DFT results

1. m-HfO₂, Si substituting for Hf next to La substituting for Hf, charge 0, spin 1/2, about C1 symmetry, nucleus: O with 3 Hf at 2.05 to 2.12 Å, 2.68 Å from the atom with the most spin: r2SCAN on HSE06 geometries (remark: a lower, rearranged state exists; in a test radical the isotropic part was over 25% off the all-electron value) Fermi contact hyperfine coupling a_iso of ¹⁷O -6.13 MHz, ¹⁷O anisotropic hfi parameter (A∥ − a)/2 -4.18 MHz
2. reaction Si₃H₈* + Br* → SiH₃SiH₂SiH₂* + HBr* on Si-terminated tetragonal WSi₂(112) precovered with 6.4 Br per nm², periodic surface cell of 1.24 square nanometres: optB88-vdW//rev-vdW-DF2 (remark: the same calculation in rev-vdW-DF2 missed its lab check on clean surfaces' barriers; the surface itself rearranges; the layer rearranges into a lower form than its reference; the layer has a lower arrangement that the search missed; the barrier may be too high, as the path starts above the reactants' lowest state; the layer rearranges into a higher form than its reference, and a lower one may exist) reverse barrier height, Eb,rev, from products at infinite separation on the surface 0.80 eV